{"compound": "Li3Ge2Si4N9", "space_group": "Cm", "method": "r2SCAN", "theoretical Eg^dir [eV]": 4.67}
{"compound": "tetragonal TlInSe2", "space_group": "I4/mcm", "method": "HSEsol", "theoretical Eg^dir [eV]": 0.95, "theoretical energy gap including spin-orbit interaction [eV]": 0.74, "D_calc [g/cm³]": 7.25, "signed distance to the hull of all other phases (positive above) [meV/atom]": -47, "experiment": "smallest direct gap 1.36 eV (TlSe type, single crystal, forbidden direct transition, extrapolated to zero pressure, optical absorption), band gap 1.22 eV (single crystal, 300 K, indirect), density 7.18 g/cm³ (tetragonal, single crystal, 293 K)"}
{"compound": "CoYCsSe3", "space_group": "Cmcm, No. 63", "method": "HSE06", "theoretical Eg^dir [eV]": 2.37}
{"compound": "B2 NaCl", "space_group": "Pm-3m, No. 221", "method": "r2SCAN", "theoretical Eg^dir [eV]": 5.45, "experiment": "NaCl (Fm-3m): band gap 8.97 eV"}